Computed values

MoS<sub>2</sub>, phosphorus atom occupying a sulfur lattice site in a sheet, with 4.17% phosphorus
functional: GGA-PBE
remark: doubtful
electron affinity (EA): 5.80 eV

ordered GaSe<sub>0.5</sub>S<sub>0.5</sub> [P-3m1], sheet, 1L
functional: PBE+D3
remark: doubtful
electron affinity (EA): 4.09 eV

vacancy-ordered double perovskite Cs2PbCl6 [Fm-3m], (110) surface, 15.3 Å film
functional: PW91
electron affinity (EA): 5.95 eV

Bi2InSbS2Te4 [Pm], sheet, 3 layers
functional: r2SCAN+D4
remark: doubtful
electron affinity (EA): 4.37 eV

WTe<sub>2</sub>, molybdenum atom occupying a tungsten lattice site in a sheet, substitution level 1/12
functional: HSEsol
electron affinity (EA): 3.63 eV

1T-HfS<sub>2</sub> [P-3m1], sheet, 1L
functional: vdW-DF2
electron affinity (EA): 5.34 eV

LiSbSe2, sheet, under +1% of biaxial strain in its plane
functional: vdW-DF-C09
electron affinity (EA): 4.65 eV

HfSn<sub>2</sub>SSe<sub>5</sub>, sheet
functional: HSE
electron affinity (EA): 5.32 eV

(0001)-oriented phenacite-type Ge<sub>3</sub>N<sub>4</sub> surface, t<sub>film</sub> = 4.7 Å
functional: PBE0@PBE
electron affinity (EA): 5.24 eV

(010)-oriented ordered Mg<sub>0.25</sub>Cd<sub>0.25</sub>Zn<sub>0.5</sub>Te surface [Cm], t<sub>film</sub> = 8.8 Å
functional: PBE0@PBE
electron affinity (EA): 2.90 eV

MgGeAs2 [I-42d], (110) surface, 6.3 Å film
functional: LDA
electron affinity (EA): 4.76 eV

ordered Sn<sub>0.5</sub>Ge<sub>0.5</sub>Bi<sub>2</sub>Te<sub>4</sub> [Cm], sheet, 1L
functional: r2SCAN+D3(BJ)
remark: doubtful
electron affinity (EA): 4.83 eV